First-principles data

[PBEsol+DMFT] OsNbP (space group No. 216): calculated band gap = 0.23 eV
[PBEsol] CdLi2GeSe2Te2 (space group No. 42), -1% biaxial strain in the (010) plane (remark: without LO-TO splitting): top optical phonon = 398 cm⁻¹